Calculated properties

crystal	symmetry	method	result	experimental value
monoclinic SrCoPuO$_5$	C2/c	r²SCAN+U	electron mass (at 3° from c) 3.0 m_e; electron mass (along b) 4.0 m_e; electron mass (at 3° from the normal to the bc plane) 6.3 m_e	-
AlK₂RbAs₂	Ibam	r²SCAN+rVV10	electron mass (along a) 0.17 m_e; electron mass (along c) 0.22 m_e; electron mass (along b) 0.23 m_e	-
monoclinic Cs$_4$(HSeO$_4$)$_2$(H$_3$AsO$_4$)(SeO$_4$)	P2$_1$	DFT (r2SCAN)	electron mass (along b) 0.58 m_e; electron mass (at 12° from [10−1]) 0.59 m_e; electron mass (at 25° from [101]) 0.67 m_e	-
orthorhombic Rb$_2$NaZnCl$_5$	Cmc2$_1$	r²SCAN+rVV10	electron mass (along a) 0.32 m_e; electron mass (along c) 0.73 m_e; electron mass (along b) 1.2 m_e	-
rhombohedral KCrSeS	R3m	DFT (r2SCAN)	electron mass (in the ab plane) 0.50 m_e; electron mass (along c) 1.0 m_e	-
tetragonal CdO (cadmium monoxide)	I4/mcm	DFT (r2SCAN)	electron mass (in the ab plane) 0.18 m_e; electron mass (along c) 0.21 m_e	CdO (Fm-3m): electron mass 0.14 m_e
monoclinic Na$_2$Ag$_2$HfSe$_4$	C2/m	DFT (r2SCAN)	electron mass (along b) 0.22 m_e; electron mass (at 3° from c) 1.1 m_e; electron mass (at 3° from the normal to the bc plane) 9.4 m_e	-
CuCrTaO6	P42nm	r²SCAN+U	electron mass (in the ab plane) 0.54 m_e; electron mass (along c) 2.2 m_e	-
beta-oxovanadium(IV) sulfate	-	r²SCAN+U	electron mass (along a) 0.95 m_e; electron mass (along b) 1.6 m_e; electron mass (along c) 34 m_e	-
tetragonal RaZn$_2$O$_3$	I4/mmm	DFT (r2SCAN)	electron mass (in the ab plane) 0.24 m_e; electron mass (along c) 0.23 m_e	-
tetragonal Al$_2$CS	I$\bar{4}$2d	DFT (r2SCAN)	electron mass (in the ab plane) 0.28 m_e; electron mass (along c) 0.54 m_e	-
orthorhombic ordered CaTe$_{0.8}$S$_{0.2}$	Immm	r²SCAN+rVV10	electron mass (along b) 0.33 m_e; electron mass (along a) 0.42 m_e; electron mass (along c) 0.58 m_e	-
C6H8N10S2Zn	P-1	r²SCAN+rVV10	electron mass (at 14° from the normal to the bc plane) 4.2 m_e; electron mass (at 16° from [011]) 9.3 m_e; electron mass (at 20° from [01−1]) 26 m_e	-
KSr2NpO5	Immm	DFT (r2SCAN)	electron mass (along b) 25 m_e; electron mass (along c) 26 m_e	-
orthorhombic SmTbS$_3$	Pnma	DFT (r2SCAN)	electron mass (along b) 0.37 m_e; electron mass (along c) 0.39 m_e; electron mass (along a) 0.43 m_e	-
monoclinic LiMnI$_3$	C2/m	r²SCAN+U+rVV10	electron mass (along b) 1.2 m_e; electron mass (at 10° from the normal to the bc plane) 40 m_e	-
monoclinic Pm$_2$(CN$_2$)S$_2$	C2/m	DFT (r2SCAN)	electron mass (at 10° from a) 0.81 m_e; electron mass (along b) 1.3 m_e; electron mass (at 10° from the normal to the ab plane) 1.4 m_e	-
CsCeTe2	P63/mmc	r²SCAN+rVV10	electron mass (in the ab plane) 13 m_e	-
trigonal Sr$_3$ZnSb$_2$O$_9$	P$\bar{3}$m1	DFT (r2SCAN)	electron mass (in the ab plane) 0.24 m_e; electron mass (along c) 0.26 m_e	-
monoclinic Li$_3$PaSn$_2$S$_6$	C2/m	DFT (r2SCAN)	electron mass (along b) 25 m_e; electron mass (at 11° from [10−1]) 26 m_e	-
trigonal KTlZrF$_6$	P$\bar{3}$1c	DFT (r2SCAN)	electron mass (in the ab plane) 1.8 m_e; electron mass (along c) 0.51 m_e	-
C2H9N4O5P	P-1	r²SCAN+rVV10	electron mass (along a) 1.9 m_e	-
Cs2Ag2PbF6	C2/m	DFT (r2SCAN)	electron mass (at 9° from the normal to the bc plane) 0.91 m_e; electron mass (at 9° from c) 1.1 m_e; electron mass (along b) 1.3 m_e	-
Ba3ScP3	P21/c	r²SCAN+rVV10	electron mass (along b) 0.93 m_e; electron mass (at 2° from c) 1.4 m_e; electron mass (at 2° from the normal to the bc plane) 3.3 m_e	-